Computed values

With r2SCAN+D3(BJ)-ATM, we obtain for Cs2RhF4Cl2 (No. 139) a theoretical bandgap energy of 0.45 eV.
With mBEEF, we obtain for IrPd (Fddd) a theoretical bandgap energy of 0.00 eV.
With vdW-DF, we obtain for a neutral Ga vacancy (site 1 of 2) in Ba2Ga3Si (No. 69) (24-atom cell, μi = μi(pure element)) (remark: doubtful: it includes the strain energy of another functional's geometry) a ΔEf of 1.62 eV.
Calculations on the (100) facet of CoGe2 (No. 12) (t_film = 14.4 Å) with r2SCAN+rVV10 yield a theoretical bandgap energy of 0.00 eV. When bulk CoGe2 (phase not stated) is measured, the band gap is 0 eV (metallic, no gap).
Calculations on the (110) facet of RhAg8 (No. 139) (t_film = 12.0 Å) with HSE12s yield a workfunction of 4.09 eV.
Calculations on a nanosheet of ZrPt2S6 (No. 12) (2 monolayers) with DFT-LDA (remark: doubtful: the cells may differ in a second way, such as a distortion that only some of them made, so their differences needn't come from the stated change) yield an electron affinity of 5.15 eV.
Calculations on the (100) surface of Na2InGaSe4 (I-4) (13.4 Å film) with BEEF-vdW yield an electron affinity of 4.32 eV.
Calculations on a neutral As vacancy (site 2 of 6) in InGa3Al2As6 (No. 6) (48-atom cell, μi = μi(pure element)) with HSE06 hybrid DFT (remark: doubtful: it includes the strain energy of another functional's geometry) yield a ΔEf of 4.59 eV.
Calculations on Cu substituting for Zn in Zn2SiO5 (Cm) (1 in 8) with SOGGA yield a ΔE_sub of 2.41 eV.
With vdW-DF-C09, we obtain for HfCr3 (No. 12) a near-Fermi-level density of states (DOS, window half-width ≈ 0.4 eV) of 0.817 states/eV per atom.
With r2SCAN meta-GGA, we obtain for Li3MnPt4Sn4 (No. 215) (remark: not the ground state) a Poisson's ratio (Hill) of 0.392, a polycrystalline longitudinal sound velocity of 3.596 km s⁻¹, a polycrystalline transverse sound velocity of 1.514 km s⁻¹ and a θD from elastic constants of 188.8 K.
Calculations on a Pb substitutional on Cu in CuAu-ordered CuAlSe2 (No. 115) (substitution level 1/8) with MS-B86bl (remark: doubtful: it includes the strain energy of another functional's geometry) yield a ΔE_sub of 1.16 eV.
With HSEsol, we obtain for Zr2O (P-31m) (remark: doubtful: the average over energy may be far from the value at the Fermi level itself, and can even change the other way) a near-Fermi-level density of states (DOS, window half-width ≈ 0.4 eV) of 0.298 states/eV per atom.
With HSE06+D3, we obtain for Li2PtBr6 (No. 162) a lattice parameter a of 6.537 angstrom, a lattice parameter c of 6.434 angstrom, a theoretical density of 4.801 g/cm^3, an average nearest-neighbor distance of 2.519 angstrom and a mean interlayer distance of 6.434 angstrom.
With r2SCAN+D3(BJ), we obtain for the (001) facet of orthorhombic SrSnO3 (No. 62) (t_film = 5.7 Å) (remark: doubtful: it includes the strain energy of another functional's geometry) an E_surf of 1.42 J/m2.
Calculations on a neutral In vacancy in In3Ga4As7 (No. 146) (28-atom cell, μi = μi(pure element)) with HSE06 hybrid DFT (remark: doubtful: it includes the strain energy of another functional's geometry) yield a ΔEf of 4.31 eV.
With DFT-LDA, we obtain for the (100) facet of LaAuGaAl2 (No. 44) (t_film = 4.3 Å) (remark: doubtful) a near-Fermi-level density of states (DOS, window half-width ≈ 0.2 eV) of 0.614 states/eV per atom.
Calculations on an As substitutional on Ge in stannite-type Cu2ZnGeS4 (substitution level 1/5) with DFT (PBEsol) yield a net μ_spin per cell of 0.926 μ_B and a maximum spin magnetic moment on a single atom of 0.094 μ_B.
Calculations on a (001) slab of CoNi (~8 Å thick ({10-11} of the parent hexagonal lattice), outermost Co replaced by Ir) with PBEsol+DMFT yield a largest long-lived d-shell local moment in the paramagnetic state of 0.988 μ_B, a maximum instantaneous local moment of a d shell of 1.662 μ_B and a quasiparticle mass enhancement of 2.110.
With MACE-MPA-0 (machine-learned potential), we obtain for Ti2Pt3Zn (No. 12) a formation enthalpy of -0.84 eV/atom.
Calculations on the (10-11) facet of CaMg2P2O8 (No. 147) (t_film = 3.8 Å) with r2SCAN meta-GGA yield an electron affinity of 2.14 eV.
With r2SCAN+D3(BJ), we obtain for beta-InSe (No. 194) a hole conductivity effective mass (directional harmonic mean) of 0.230 m0. As measured, InSe (γ, R3m) has a hole mass of 0.17 m_e (along c, photoluminescence).
With r2SCAN meta-GGA, we obtain for the (001) surface of TaNb11 (Immm) (9.8 Å film) an E_surf of 2.42 J/m2.
Calculations on a S substitutional on O (site 3 of 3) in Sr2InSbO6 (No. 14) (substitution level 1/24) with DFT (PBEsol) yield a ΔE_sub of 3.48 eV.
With HSE06 hybrid DFT, we obtain for I substituting for Br (next to 1 Li) in LiSnBr3 (P-1) (1 in 18) a theoretical largest Eg near the Fermi energy of 3.310 eV and a theoretical energy gap between occupied and unoccupied states of 3.310 eV.
With r2SCAN+D3(BJ), we obtain for an O substitutional on N (next to 2 Mg, 3 Nb and 1 Sc) in MgScNb2N4 (No. 10) (substitution level 1/16) (remark: doubtful: the cells may differ in a second way, such as a distortion that only some of them made, so their differences needn't come from the stated change) a ΔE_sub of -2.68 eV.
Calculations on Ni4TeSSe6 (Cm) with MS0 (remark: doubtful: it includes the strain energy of another functional's geometry) yield a Ni2TeSe3–Ni2SSe3 mixing energy (C2/m endmembers as reference) of 4.494 meV/atom.
Calculations on a neutral Ga vacancy (site 1 of 3) in Y2IrNi3Ga4 (No. 115) (30-atom simulation cell) with DFT (PBEsol) yield an average displacement of first-nearest-neighbor atoms away from the defect site of -0.769 angstrom and a greatest distance moved by any host atom of 0.770 angstrom.
With r2SCAN meta-GGA, we obtain for ZnBiInS4 (Imma) a lattice parameter a of 7.667 angstrom, a unit-cell parameter b of 7.771 angstrom and a lattice parameter c of 10.94 angstrom.
Calculations on a neutral Sr vacancy in Sr2Ag2ZrS5 (No. 12) (30-atom simulation cell) with DD-RSH-CAM+SOC yield a theoretical largest Eg near the Fermi energy of 1.222 eV and a theoretical energy gap between occupied and unoccupied states of 0.393 eV.
Calculations on a neutral Zn self-interstitial in LaPt2Zn2 (No. 123) (30-atom cell, μi = μi(pure element)) with rev-vdW-DF2 (remark: doubtful: it includes the strain energy of another functional's geometry) yield a ΔEf of 0.88 eV.
Calculations on a neutral Mg-on-Y antisite in MgYSc2O (No. 123) (30-atom simulation cell) with r2SCAN meta-GGA yield a near-Fermi-level density of states (DOS, window half-width ≈ 0.4 eV) of 0.692 states/eV per atom.